crystal & symmetry & method & result \\
\hline
orthorhombic GaCoGe2 & Cmcm & PBEsol & magnetic moment per atom 0.00 μB/atom \\
chalcopyrite SnBeP2 (102) surface & - & r²SCAN+rVV10 & specific surface energy 1.18 J m-2 \\